We ran harmonic transition-state theory on r²SCAN+rVV10//rev-vdW-DF2 on O₂(ads) → 2 O(ads) on Cp-covered Ru(0001) (1.9 Cp nm⁻²) (slab cell with a surface area of 1.59 nm²) (remark: the same calculation in rev-vdW-DF2 missed its lab check on clean surfaces' barriers; an adsorbed state may be short-lived; the saddle is mainly another motion than the bond's breaking) and found that its log10(kf/s⁻¹) at 200 °C is 10.3, its log10(kf/s⁻¹) at 300 °C is 10.7 and its log10(kf/s⁻¹) at 400 °C is 11.0.
When the surface step BH₃* + F* → BH₂* + HF* on the (110) face of molybdenum is calculated with harmonic transition-state theory on optB88-vdW//rev-vdW-DF2 (remark: the same calculation in rev-vdW-DF2 missed its lab check on barriers), the log10 of the forward reaction rate per site in s⁻¹ at unit coverages and 200 °C is -4.1, the log10 of the forward reaction rate per site in s⁻¹ at unit coverages and 300 °C is -0.9, the log10 of the forward reaction rate per site in s⁻¹ at unit coverages and 400 °C is 1.4 and the lg(k_rev/s⁻¹) at 300 °C, site-normalised, unit coverages is 10.7.
We ran harmonic transition-state theory on optB88-vdW//rev-vdW-DF2 on the reaction SiN* → N* + Si* on Si-terminated tetragonal MoSi2(112) (remark: the same calculation in rev-vdW-DF2 missed its lab check on barriers; the surface itself rearranges; the saddle has no imaginary mode on a rigid slab) and found that its log10(kf/s⁻¹) at 200 °C is 6.3, its log10(kf/s⁻¹) at 300 °C is 7.4, its log10(kf/s⁻¹) at 400 °C is 8.3 and its lg(k_rev/s⁻¹) at 300 °C, site-normalised, unit coverages is 8.2.
When the dissociation step C₂H₅(ad) → CH₃(ad) + CH₂(ad) on β-Mo₂N(001) with mixed Mo/N termination is calculated with harmonic transition-state theory on rev-vdW-DF2 (remark: this method missed its lab check on barriers), the log10(kf/s⁻¹) at 200 °C is 2.6, the log10(kf/s⁻¹) at 300 °C is 4.5, the log10(kf/s⁻¹) at 400 °C is 5.8 and the lg(k_rev/s⁻¹) at 300 °C, site-normalised, unit coverages is 1.6.